| Crystal | Symmetry | Case | experimental value | Theory | Remark | Result |
|---|---|---|---|---|---|---|
| silver orthothiophosphate (Ag3PS4) | #31 | Sb dopant on a P site (Sb_P), 1 out of 4 | - | r2SCAN meta-GGA | - | cell parameter a 7.750 Å; unit-cell parameter b 6.924 Å; cell parameter along the c axis 6.612 Å; average nearest-neighbor distance at the 4-coordinate dopant site 2.362 Å; relative variation of the volume per atom 3.296 % |
| zinc telluride (ZnTe) | #216 | - | a = 6.104 Å (300 K) | r2SCAN meta-GGA | - | cell parameter a 6.115 Å |
| Cd3Hg2S3Se2 | C2 | - | - | HSE06 hybrid DFT | - | cell parameter a 13.41 Å; unit-cell parameter b 6.002 Å; cell parameter along the c axis 9.486 Å; density ρ 6.099 g/cm^3; average nearest-neighbor distance 2.574 Å; angle β between the conventional lattice vectors a and c 135.0 ° |
| CaFH2Rb | #123 | Cs dopant on a Rb site (Cs_Rb), 1 out of 6 | - | r2SCAN meta-GGA | - | cell parameter a 4.504 Å; cell parameter along the c axis 4.492 Å; average nearest-neighbor distance at the 12-coordinate dopant site 3.215 Å; relative variation of the volume per atom 0.946 % |
| Hf2NiZr | #123 | - | - | r2SCAN meta-GGA | - | cell parameter a 3.188 Å; cell parameter along the c axis 7.500 Å |
| uranous-uranic oxide (U3O8) | #189 | Hf dopant on a U site (Hf_U), 16.7% Hf doping | - | DFT (PBEsol) | - | cell parameter a 6.674 Å; cell parameter along the c axis 4.089 Å; average nearest-neighbor distance at the 6-coordinate dopant site 2.144 Å; relative variation of the volume per atom -2.477 % |
| Fe3Sn2Ge | P6/mmm | - | - | r2SCAN meta-GGA | not the ground state | cell parameter a 5.117 Å; cell parameter along the c axis 4.576 Å |
| Mg2S7Zn5 | #160 | Cd dopant on a Mg site (Cd_Mg) (site 2 of 2), 1 out of 6 | - | r2SCAN meta-GGA | - | cell parameter a 3.863 Å; cell parameter along the c axis 66.75 Å; average nearest-neighbor distance at the 4-coordinate dopant site 2.507 Å; relative variation of the volume per atom 0.545 % |
| HfMgPd2 | #65 | - | - | DFT (PBEsol) | - | cell parameter a 4.595 Å; unit-cell parameter b 4.600 Å; cell parameter along the c axis 6.480 Å; density ρ 10.08 g/cm^3; average nearest-neighbor distance 2.795 Å; Hf–neighbour distance averaged over the 8 closest atoms 2.780 Å |
| Cl2PdSe6 | #14 | Te dopant on a Cl site (Te_Cl), 12.5% Te doping | - | r2SCAN+D3(BJ) | - | cell parameter a 4.296 Å; unit-cell parameter b 8.533 Å; cell parameter along the c axis 13.01 Å; ⟨dNN⟩ at the dopant site 2.574 Å; relative variation of the volume per atom 0.746 % |
| full-Heusler Co2FeGa | - | Sn dopant on a Fe site (Sn_Fe), 1 out of 8 | - | r2SCAN meta-GGA | - | cell parameter a 5.713 Å; average nearest-neighbor distance at the 8-coordinate dopant site 2.535 Å; relative variation of the volume per atom 2.222 % |
| beta-indium(II) selenide | - | Al dopant on a Se site (Al_Se), 1 out of 16 | - | r2SCAN+D3(BJ) | - | cell parameter a 4.054 Å; cell parameter along the c axis 16.71 Å; average nearest-neighbor distance at the 3-coordinate dopant site 2.647 Å; relative variation of the volume per atom -0.227 % |
| chalcopyrite silver indium disulfide | #122 | Cr dopant on an Ag site (Cr_Ag), 1 out of 8 | - | r2SCAN meta-GGA | - | cell parameter a 5.884 Å; cell parameter along the c axis 11.33 Å; average nearest-neighbor distance at the 4-coordinate dopant site 2.471 Å; relative variation of the volume per atom -0.393 % |
| lithium monophosphide (LiP) | #14 | Sn dopant on a P site (Sn_P) (4-fold site), 1 out of 32 | - | r2SCAN meta-GGA | - | cell parameter a 5.631 Å; unit-cell parameter b 4.975 Å; cell parameter along the c axis 10.27 Å; average nearest-neighbor distance at the 2-coordinate dopant site 2.550 Å; relative variation of the volume per atom 1.726 % |
| GdSn6V6 | #191 | Bi dopant on a Sn site (Bi_Sn) (6-fold site), 1 out of 18 | - | DFT (PBEsol) | - | cell parameter a 5.452 Å; cell parameter along the c axis 9.149 Å; average nearest-neighbor distance at the 6-coordinate dopant site 2.792 Å; relative variation of the volume per atom 0.414 % |
| wurtzite zinc monoxide | - | Mo dopant on a Zn site (Mo_Zn), 1 out of 18 | - | r2SCAN meta-GGA | - | cell parameter a 3.273 Å; cell parameter along the c axis 5.236 Å; average nearest-neighbor distance at the 4-coordinate dopant site 1.976 Å; relative variation of the volume per atom 2.844 % |